First-principles data

Compound	Space group	System	Theory	Remark	Result
3C-CSi	-	C-vacancy-assisted migration of C-site B, path: the lowest for long-range travel, charge +1	r2SCAN	not checked against measurements	migration barrier 5.57 eV; activation volume for migration (positive when the barrier increases with pressure) 3.1 Å³; biaxial strain sensitivity of the activation energy for migration, (001) plane, tension positive, signed minimum over orientations -246 meV/%; dE_m/dε for in-plane biaxial strain, (001) plane (ε > 0 in tension, max. over orientations) 299 meV/%; minimum strain derivative of the migration barrier over orientations, uniaxial stress along [110] (tensile strain positive) -198 meV/%; upper limit over orientations of the slope of hopping barrier versus tensile strain, uniaxial loading along [110] 176 meV/%
the Al adatom on Al/Cu-terminated C2/m CuAl(100)	-	ideal cut, lowest-energy termination, cell with β = 125°	PBEsol	the same calculation in r2SCAN missed its lab check on pure metals' adatoms; a lower path may exist; this ideal face wouldn't be stable in equilibrium	migration barrier perpendicular to [0-10] 1.06 eV; Q⊥ (E_f + Em) for diffusion perpendicular to [0-10], stoichiometric crystal at 300 °C 1.38 eV
CuAl2	I4/mcm	Ru migration by the vacancy mechanism, on Al's site, paired with a vacancy of Al	RPBE on r2SCAN geometries	not checked against measurements; a lower resting form in this method isn't counted; an upper bound; activation energies built on it missed their lab check	migration barrier in all three dimensions 0.85 eV; maximum saddle-point energy of the dopant-moving jumps, with the lowest dopant–vacancy pair as zero 0.85 eV
CoSi2	Fm-3m, #225	vacancy-mediated Al diffusion, on Si's site, paired with a vacancy of Si	PBEsol on r2SCAN geometries	not checked against measurements; a structure wasn't relaxed in its final electronic state; a saddle isn't fully relaxed; an upper bound; activation energies built on it missed their lab check	migration barrier in all three dimensions 1.77 eV; maximum saddle-point energy of the dopant-moving jumps, with the lowest dopant–vacancy pair as zero 1.28 eV
diffusion of the Sc self-interstitial along the Σ5 (310)[001] symmetric tilt grain boundary in L12 Al3Sc	-	-	r2SCAN	not checked against measurements; the defect's lowest form includes an antisite, and might come apart; a path might leave an antisite behind	diffusion barrier along [001] 1.84 eV; diffusion barrier along [1-30] 3.00 eV; lowest activation energy for migration along the boundary minus that in the bulk 1.04 eV; migration barrier in the easiest direction minus the bulk's, plus the segregation energy -2.17 eV
N2TaTi	I41/amd, #141	N-vacancy-assisted migration of N-site Al, an ordered alloy	RPBE on r2SCAN geometries	not checked against measurements; activation energies built on it missed their lab check	diffusion barrier along [010] 1.62 eV; Em (3D), upper bound 1.64 eV; maximum saddle-point energy of the dopant-moving jumps, with the lowest dopant–vacancy pair as zero 1.07 eV
Mo vacancy on Si-terminated A15 Mo3Si(210)	-	ideal cut, lowest-energy termination	RPBE	the same calculation in r2SCAN missed its lab check on pure metals' adatoms; a lower path may exist; this ideal face wouldn't be stable in equilibrium	migration barrier perpendicular to [001] 4.07 eV
AlN	-	N-vacancy-assisted migration of N-site O, path: the lowest for long-range travel within one plane, charge +2	DD-r2SCAN	the pair may not be bound; not checked against measurements	migration barrier 4.63 eV
C	Fd-3m	Sb migration by the interstitial mechanism, path: the lowest for long-range travel, charge 0	HSE06	-	migration barrier 6.03 eV
NNb	P-6m2, #187	diffusion of interstitial Ru	PBEsol on r2SCAN geometries	not checked against measurements	Em in the (001) plane 1.69 eV; migration barrier in all three dimensions 2.38 eV; E_sol of Ru at the highest saddle point (μ_Ru = E_bulk) 12.18 eV
silicon vacancy at the silicon/vanadium-terminated (11-20) face of VSi2 in the C40 structure	-	ideal cut, lowest-energy termination	RPBE	the same calculation in r2SCAN missed its lab check on pure metals' adatoms; its lowest form is V vacancy plus V on Si's site; uses lower magnetic states in which it wasn't relaxed; this ideal face wouldn't be stable in equilibrium	diffusion barrier Em along [001] 1.26 eV; Arrhenius activation energy for diffusion (formation + migration) in direction [001], stoichiometric material at 300 °C 2.45 eV; migration energy in the [001] direction referenced to the lowest metastable state on the path 1.24 eV; migration barrier perpendicular to [001] 1.18 eV; Q⊥ (E_f + Em) for diffusion perpendicular to [001], stoichiometric crystal at 300 °C 2.37 eV; barrier height for diffusion across [001] (lowest metastable state on the path taken as zero) 1.17 eV
diffusion of the Si vacancy in bulk tetragonal WSi2	-	-	PBEsol	the same calculation in r2SCAN missed its lab check	migration energy 0.67 eV
TaSi2	P6222	Cu migration by the interstitial mechanism	PBEsol on r2SCAN geometries	not checked against measurements	diffusion barrier along [100] 1.58 eV; migration barrier in all three dimensions 1.91 eV; E_sol of Cu at the highest saddle point (μ_Cu = E_bulk) 4.15 eV
monoclinic Ga2O3	-	diffusion of interstitial Ti, path: the lowest for long-range travel along one line, charge +4	r2SCAN	not checked against measurements	migration barrier 0.82 eV
Ir	Fm-3m	Ru migration by the vacancy mechanism, on Ir's site, paired with a vacancy of Ir	r2SCAN	not checked against measurements	migration barrier in all three dimensions 2.69 eV; maximum saddle-point energy of the dopant-moving jumps, with the lowest dopant–vacancy pair as zero 2.69 eV; solute–vacancy binding enthalpy at 0 K (positive when the pair is bound) -0.04 eV
diffusion of the Si vacancy along the coincidence interface of Pnma NiSi(010) with two sheets of graphene	-	matched at 4:21 surface cells, rotated by 12.6°, graphene strained by 2.4% and 1%	r2SCAN+rVV10	the same calculation in r2SCAN missed its lab check; an idealized interface	diffusion barrier along [100] 1.16 eV; diffusion barrier along [00-1] 1.16 eV; lowest activation energy for migration along the boundary minus that in the bulk 0.19 eV; migration barrier in the easiest direction minus the bulk's, plus the segregation energy -0.93 eV
diffusion of the Al self-interstitial along the coincidence interface of Al3Sc(111) with Si-terminated 3C-SiC(111)	-	matched at 4:13 surface cells, rotated by 13.9°, SiC strained by 4.1% and 4.1%	r2SCAN	this method missed its lab check; an idealized interface; metastable, as the host can rebuild around the defect	diffusion barrier along [10-1] 0.38 eV; diffusion barrier along [-12-1] 0.38 eV; lowest activation energy for migration along the boundary minus that in the bulk 0.31 eV; migration barrier in the easiest direction minus the bulk's, plus the segregation energy -0.80 eV
Ta	Im-3m, #229	Ta vacancy hopping, self-diffusion	RPBE on r2SCAN geometries	not checked against measurements	migration barrier in all three dimensions 0.71 eV
zinc-blende Si0.5Ge0.5	-	diffusion of interstitial Zn, an ordered alloy, path: the lowest for long-range travel, charge +2	r2SCAN	not checked against measurements	migration barrier 0.32 eV
diffusion of the Si vacancy along the coincidence interface of C54 TiSi2(001) with Ti-terminated TiN(111)	-	matched at 7:19 surface cells, rotated by 4.2°, TiN strained by -3.1% and -3.6%, with a the shortest axis and c the longest	r2SCAN	this method missed its lab check; an idealized interface; the host has moments that may be an artifact; not relaxed in its magnetic state; the interface was relaxed in a higher electronic state	diffusion barrier along [110] 1.20 eV; migration activation energy in-plane, at right angles to [110] 1.20 eV; lowest activation energy for migration along the boundary minus that in the bulk 0.81 eV; migration barrier in the easiest direction minus the bulk's, plus the segregation energy -1.04 eV
Al_i diffusion along the Σ3 (112)[1-10] symmetric tilt boundary in RuAl (CsCl type)	-	-	PBEsol	not checked against measurements	diffusion barrier along [1-10] 0.43 eV; diffusion barrier along [11-1] 0.87 eV
the Si adatom on Ni/Si-terminated fluorite NiSi2(331)	-	ideal cut, lowest-energy termination	r2SCAN	this method missed its lab check on pure metals' adatoms; this ideal face wouldn't be stable in equilibrium	diffusion barrier Em along [-110] 0.73 eV; migration barrier perpendicular to [-110] 0.86 eV
Pd2Si	P-62m, #189	V_{Si} center	RPBE	the same calculation in r2SCAN missed its lab check on diffusion in compounds; a lower path may exist; the crystal distorts easily, so it may depend on the cell	migration barrier perpendicular to the c axis 1.88 eV; sum of defect formation energy and basal-plane migration barrier, stoichiometric crystal at 300 °C 3.19 eV
diffusion of the As interstitial or interstitialcy along the Σ19 (331)[1-10] symmetric tilt grain boundary in diamond-cubic Si	-	charge 0	PBEsol	not checked against measurements; may depend on the cell's width	diffusion barrier along [11-6] 1.93 eV; lowest activation energy for migration along the boundary minus that in the bulk 0.06 eV; migration barrier in the easiest direction minus the bulk's, plus the segregation energy -1.53 eV
Ni3Si	Pm-3m	Ni-Si divacancy	RPBE	the same calculation in r2SCAN missed its lab check on diffusion in compounds; uses lower magnetic states in which it wasn't relaxed	migration barrier 0.71 eV; Ea of diffusion including the defect formation energy, stoichiometric compound at 300 °C 3.94 eV; Em relative to the lowest metastable minimum on the path 0.65 eV
rock-salt NZr	Fm-3m, #225	N-vacancy-assisted migration of N-site O, path: the lowest for long-range travel	RPBE	not checked against measurements	migration barrier 3.27 eV
GaN	-	diffusion of interstitial Zr, path: the lowest for long-range travel within one plane, charge +2	HSE06	not checked against measurements	migration barrier 1.68 eV
NTi	-	Ti-vacancy-assisted migration of Ti-site Sn, path: the lowest for long-range travel	PBEsol	not checked against measurements	migration barrier 3.98 eV
Ti2CN	I41/amd	Si migration by the vacancy mechanism, an ordered alloy, on Ti's site, paired with a vacancy of Ti	PBEsol on r2SCAN geometries	not checked against measurements; activation energies built on it missed their lab check	diffusion barrier along [100] 4.21 eV; Em (3D), upper bound 4.24 eV; maximum saddle-point energy of the dopant-moving jumps, with the lowest dopant–vacancy pair as zero 1.74 eV
LuSi	Cmcm, #63	V_{Si} center	r2SCAN	this method missed its lab check on diffusion in compounds; a lower path may exist	Em (∥ a) 4.18 eV; activation energy for diffusion along a (formation + migration), stoichiometric crystal at 300 °C 6.29 eV; b-axis migration barrier 4.31 eV; Qb (formation plus migration), stoichiometric composition at 300 °C 6.41 eV
HfO2	Pca21	V migration by the interstitial mechanism, path: the lowest for long-range travel along one line, charge +2	r2SCAN	depends on the cell's size; not checked against measurements	migration barrier 2.96 eV; activation volume for migration (positive when the barrier increases with pressure) -3.9 Å³
the Al vacancy on fcc Al(111)	-	ideal cut	r2SCAN	this method missed its lab check on pure metals' adatoms	migration barrier 0.60 eV; activation energy of diffusion, formation plus migration 1.23 eV